[r²SCAN+rVV10] amorphous Al77Si13Ca10 oxide (remark: a learned potential made the glass): density = 2.955 g/cm³, Young's modulus = 119.178 GPa, mean coordination of the cations = 4.547, mean bond length = 1.863 Å, formation energy = -3.203 eV/atom
[hybrid DFT (HSE06)] ZnSnO3 glass, La replacing Sn (La(Sn)) (remark: this method missed its lab check; a learned potential made the glass; often inside a band): standard deviation over sites of the vertical level above valence band (charge 0 to -1) = 0.36 eV
[hybrid DFT (HSE06)] AlN glass, Ta replacing Al (Ta(Al)), averaged over sites (remark: this method missed its lab check in oxides; a learned potential made the glass; only 3 of 6 sites gave a value): vertical level above valence band (charge -1 to 0) = 2.25 eV, vertical level below conduction band (charge -1 to 0) = 1.24 eV
[r²SCAN with HSE06's shift] amorphous Y62Sc38 oxide (remark: a learned potential made the glass): calculated Tauc gap = 5.393 eV, refractive index at 633 nm = 2.024
[r²SCAN+rVV10] ITO glass (Sn:In = 71:29) (remark: a learned potential made the glass; this method failed its lab check; its conductivities tend to be low): Allen-Feldman thermal conductivity (600 K) = 0.950 W/(m K)
[hybrid DFT (HSE06)] Sc2O3 glass, Br replacing O (Br(O)) (remark: this method missed its lab check; a learned potential made the glass; only 2 of 5 sites gave a value): standard deviation over sites of the vertical level above valence band (charge -1 to 0) = 0.11 eV
[r²SCAN+rVV10] Pb27.3O54.5Ga18.2 glass (remark: a learned potential made the glass): mean Born charge (Ga) = 2.85 e, mean Born charge (O) = -2.33 e, mean Born charge (Pb) = 2.75 e
[r²SCAN+rVV10] HfSiON glass (23.1 at.% Hf, 14.1 at.% Si, 39.6 at.% O and 23.2 at.% N) (remark: a learned potential made the glass; this method failed its lab check; its conductivities tend to be low): Allen-Feldman thermal conductivity (100 K) = 0.329 W/(m K), Allen-Feldman thermal conductivity (150 K) = 0.451 W/(m K), Allen-Feldman thermal conductivity (200 K) = 0.547 W/(m K), Allen-Feldman thermal conductivity (250 K) = 0.620 W/(m K), Allen-Feldman thermal conductivity (400 K) = 0.751 W/(m K), Allen-Feldman thermal conductivity (500 K) = 0.796 W/(m K)
[r²SCAN+rVV10] SiAlON glass (29 at.% Si, 11.3 at.% Al, 29.3 at.% O and 30.5 at.% N) (remark: a learned potential made the glass; this method failed its lab check; its conductivities tend to be low): Allen-Feldman thermal conductivity (600 K) = 1.58 W/(m K)
[DFT (r2SCAN)] amorphous La2O3, Ge on La's site, mean over sites, Fermi level at the valence band's top, against Ge and double hcp La (remark: the same calculation in HSE06 failed its lab check; a learned potential made the glass): formation energy (charge +1) = 2.23 eV, formation energy (charge 0) = 5.41 eV, formation energy (charge -1) = 6.74 eV
[r²SCAN+rVV10] Se-Sb-Ge-S glass (22 at.% Sb, 20 at.% Ge and 15 at.% S, balance Se) (remark: a learned potential made the glass): density = 4.587 g/cm³, Young's modulus = 19.717 GPa, mean coordination = 2.670, mean bond length = 2.496 Å, formation energy = -0.185 eV/atom
[r²SCAN+rVV10] hafnium aluminum tantalum oxide glass (Al/(Hf+Al+Ta) = 0.29, Ta/(Hf+Al+Ta) = 0.25) (remark: a learned potential made the glass): mean Born charge (Al) = 3.07 e, mean Born charge (Hf) = 4.92 e, mean Born charge (O) = -2.31 e, mean Born charge (Ta) = 5.65 e